OFR2 predicts that MnNi6Pd (P-6m2, No. 187) (remark: doubtful: it includes the strain energy of another functional's geometry) has a formation energy of -0.01 eV/atom.

MACE-MPA-0 (machine-learned potential) gives B2Cr2Ni (Immm, No. 71) a formation energy of -0.36 eV/atom.

LDA gives CuGe2La2Pd (P-6m2, No. 187) (remark: doubtful: it includes the strain energy of another functional's geometry) a formation energy of -0.78 eV/atom.

BEEF-vdW gives AuMgSr (Pnma, No. 62) (remark: doubtful: it includes the strain energy of another functional's geometry) a formation energy of -0.60 eV/atom.